Compound, System, Theory, Remark, Result
interstitial O in non-crystalline Ga2O3, "at a site where it rests at charge 0 as a peroxide ion, with O bonded to Ga at 2.14 Å, Ga at 2.16 Å, and O bonded to Ga at 1.84 Å", r²SCAN, "a learned potential made the glass; not checked against measurements, and a related check on crystals missed; the RPA puts such levels lower in energy; one site in one model", transition level below conduction band (0/-2) 1.46 eV
amorphous In2O3 with one O atom replaced by N, "O site originally coordinated by four In atoms at 2.12, 2.15, 2.17 and 2.47 Å", HISS, "a learned potential made the glass; not checked against measurements, and a related check on crystals missed; a single hole may be bound too weakly; one site in one model", transition level below conduction band (0/-1) 0.74 eV; transition level above valence band (0/-1) 2.22 eV
interstitial O in amorphous In-Zn oxide (In:Zn = 5:1), "at a site where it rests at charge 0 as a peroxide ion, with O bonded to In at 2.26 Å, In at 2.33 Å, and O bonded to Zn at 2.06 Å, In at 2.29 Å, In at 2.36 Å", HSE06, "a learned potential made the glass; not checked against measurements, and a related check on crystals missed; the RPA puts such levels lower in energy; one site in one model", transition level below conduction band (0/-2) 0.40 eV
a-InGaZnO (In:Ga:Zn = 3:1:1) with one O atom replaced by Cl, "at an O site with original In–O bond lengths of 2.06, 2.06 and 2.17 Å", HSE06, a learned potential made the glass; not checked against measurements; one site in one model; includes a lasting rearrangement of the glass, transition level below conduction band (+1/-1) -0.62 eV
N on O's site in amorphous In-Ga oxide (In:Ga = 1:1), "at an O site originally bonded to Ga at 2.02 Å, In at 2.09 Å, In at 2.17 Å, In at 2.33 Å", HSE06, "a learned potential made the glass; not checked against measurements, and a related check on crystals missed; a single hole may be bound too weakly; one site in one model", transition level below conduction band (+1/0) 1.20 eV; transition level below conduction band (0/-1) 1.74 eV; transition level above valence band (+1/0) 1.64 eV; transition level above valence band (0/-1) 1.10 eV
nitrogen substituting for oxygen in amorphous InGaZnO4 generated with a cooling rate of 270 K/ps, "nearest neighbors of the original O atom: Ga (1.87 Å), Zn (2.03 Å), Zn (2.05 Å), In (2.26 Å)", HISS, "a learned potential made the glass; not checked against measurements, and a related check on crystals missed; a single hole may be bound too weakly; one site in one model", transition level below conduction band (+1/0) 1.21 eV; transition level below conduction band (0/-1) 2.04 eV; transition level above valence band (+1/0) 2.21 eV; transition level above valence band (0/-1) 1.38 eV
interstitial oxygen in amorphous indium zinc oxide (In:Zn = 2:1), "at a site where it rests at charge 0 as a peroxide ion, with O bonded to In at 2.22 Å, In at 2.25 Å, and O bonded to In at 2.22 Å, In at 2.31 Å, Zn at 2.40 Å", HSE06 (relaxed in HSE06), "a learned potential made the glass; not checked against measurements, and a related check on crystals missed; one site in one model", transition level below conduction band (0/-1) 0.26 eV; transition level below conduction band (-1/-2) 0.98 eV; transition level above valence band (0/-2) 1.44 eV; transition level above valence band (0/-1) 1.80 eV; transition level above valence band (-1/-2) 1.08 eV
interstitial O2 molecule in amorphous In-Ga-Zn oxide (In:Ga:Zn = 2:3:1), "next to a void, where at charge 0 it settles as molecular O2 in the triplet state, both O atoms lacking bonds to metal cations", r²SCAN, "a learned potential made the glass; not checked against measurements, and a related check on crystals missed; one site in one model", transition level below conduction band (0/-2) 0.40 eV; transition level below conduction band (0/-1) 0.35 eV; transition level below conduction band (-1/-2) 0.45 eV
H at an interstitial site in amorphous In-Ga-Zn oxide (In:Ga:Zn = 2:1:1 at. ratio), 171-atom model no. 5, DD-PBE0, a learned potential made the glass; not checked against measurements, "transition level below conduction band (+1/-1, between each charge's most stable site, counting only the hydride at -1) -0.72 eV; transition level below conduction band (+1/-1, between each charge's most stable site) -0.39 eV"
N on O's site in amorphous In-Ga oxide (In:Ga = 3:1), "at an O site originally bonded to Ga at 1.95 Å, In at 2.14 Å, In at 2.26 Å, In at 2.45 Å", HSE06 (relaxed in HSE06), "a learned potential made the glass; not checked against measurements, and a related check on crystals missed; one site in one model", transition level below conduction band (+1/0) 0.55 eV; transition level below conduction band (0/-1) 0.82 eV; transition level above valence band (+1/-1) 1.65 eV; transition level above valence band (+1/0) 1.79 eV; transition level above valence band (0/-1) 1.52 eV
interstitial H in amorphous In-Ga-Zn oxide (In:Ga:Zn = 5:1:3), 168-atom sample no. 3, DD-PBE0, a learned potential made the glass; not checked against measurements, "transition level below conduction band (+1/-1, between each charge's most stable site, counting only the hydride at -1) -0.99 eV; transition level below conduction band (+1/-1, between each charge's most stable site) -0.77 eV"
O-site N in amorphous Ga-Zn mixed oxide ([Ga]:[Zn] = 1:1), "at an O site with original Ga–O bond lengths of 1.88, 1.88 and 1.97 Å", HSE06, "a learned potential made the glass; not checked against measurements, and a related check on crystals missed; the RPA puts such levels lower in energy; one site in one model", transition level below conduction band (+1/-1) 1.56 eV